DFT results

DFT-PBE predicts that La$_2$Ni$_2$O$_5$ in No. 84 has a magnetic moment per atom of 0.00 μ_B/atom.
DFT-PBE predicts that Sr2MnO3Cl in P4/nmm has a magnetic moment per atom of 0.57 μ_B/atom.
DFT-r2SCAN gives Ag$_2$BrCl$_3$ in No. 166 a magnetic moment per atom of 0.00 μ_B/atom.
r2SCAN+U gives inverse spinel Mn$_2$FeO$_4$ in No. 74 a magnetic moment per atom of 0.00 μ_B/atom. As measured, Mn2FeO4 (spinel) has a saturation moment per atom of 0.221 μB.
DFT-HSE06 gives Cs2FeF7 in I4/mmm a magnetic moment per atom of 0.00 μ_B/atom.
DFT-r2SCAN predicts that Gd4Sc2O9 in C2/m has a magnetic moment per atom of 0.00 μ_B/atom.
r2SCAN+rVV10 predicts that NiMn$_2$VO$_6$ in No. 1 has a magnetic moment per atom of 0.70 μ_B/atom.
DFT-r2SCAN predicts that CuHgSCl in No. 10 has a magnetic moment per atom of 0.00 μ_B/atom.
DFT-PBEsol predicts that RbNaPb2Se3 in P-1 has a magnetic moment per atom of 0.00 μ_B/atom.
r2SCAN+rVV10 predicts that Be11SiB2C4 in P-4m2 has a magnetic moment per atom of 0.00 μ_B/atom.
DFT-r2SCAN gives SrGaSiH in No. 156 a magnetic moment per atom of 0.00 μ_B/atom.
DFT-r2SCAN predicts that Cs$_2$LiRuO$_4$ in No. 36 has a magnetic moment per atom of 0.38 μ_B/atom.
r2SCAN+D4 gives C$_2$H$_6$O$_2$Se in No. 2 a magnetic moment per atom of 0.00 μ_B/atom.
DFT-r2SCAN gives CoP$_2$ in No. 14 a magnetic moment per atom of 0.00 μ_B/atom.
r2SCAN+rVV10 predicts that ZrZn in No. 221 has a magnetic moment per atom of 0.00 μ_B/atom.
DFT-r2SCAN gives La$_2$Ti$_3$O$_9$ in No. 164 a magnetic moment per atom of 0.00 μ_B/atom.
DFT-r2SCAN predicts that CaB$_2$O$_4$(II) has a magnetic moment per atom of 0.00 μ_B/atom.
DFT-r2SCAN predicts that CoScN$_2$ in No. 166 has a magnetic moment per atom of 0.00 μ_B/atom.
DFT-r2SCAN predicts that Ba3Nb2O8 in C2/m has a magnetic moment per atom of 0.00 μ_B/atom.
r2SCAN+U gives NaCo2VO6 in Cm a magnetic moment per atom of 0.00 μ_B/atom.
rev-vdW-DF2 gives P-AuBr a magnetic moment per atom of 0.00 μ_B/atom.
DFT-r2SCAN predicts that La$_2$GaSn$_2$ in No. 55 has a magnetic moment per atom of 0.00 μ_B/atom.
r2SCAN+U+rVV10 gives K3NaFeCl6 in P-1 (remark: the magnetic order is undecided) a magnetic moment per atom of 0.00 μ_B/atom.
r2SCAN+rVV10 gives Ba$_2$SbCl in No. 225 a magnetic moment per atom of 0.00 μ_B/atom.
r2SCAN+rVV10 predicts that AlHSe in No. 15 has a magnetic moment per atom of 0.00 μ_B/atom.
HSEsol gives CaCu$_2$TeBr$_2$ in No. 164 a magnetic moment per atom of 0.00 μ_B/atom.
DFT-r2SCAN gives U$_2$BN in No. 11 a magnetic moment per atom of 0.00 μ_B/atom.
DFT-r2SCAN gives Mn$_3$Ge$_2$As in No. 63 a magnetic moment per atom of 1.61 μ_B/atom.
DFT-r2SCAN gives Na$_3$AuO$_2$ in No. 136 a magnetic moment per atom of 0.00 μ_B/atom.
DFT-r2SCAN predicts that Ag$_4$In$_3$Sn$_2$ in No. 194 has a magnetic moment per atom of 0.00 μ_B/atom.
DFT-r2SCAN gives Co$_2$NiBe$_5$ in No. 123 (remark: the magnetic order is undecided) a magnetic moment per atom of 0.02 μ_B/atom.
DFT-PBE gives Ba$_2$BiNbO$_6$ in No. 148 a magnetic moment per atom of 0.00 μ_B/atom.